We ran TASK on orthorhombic In₂Au₃Pd₃ (Pmmm) (-1% [001] uniaxial strain) (remark: doubtful: the k-mesh, or the interpolation on it, may be too coarse) and found that its density of states N(E) averaged over approximately EF ± 0.2 eV is 0.342 states/eV per atom.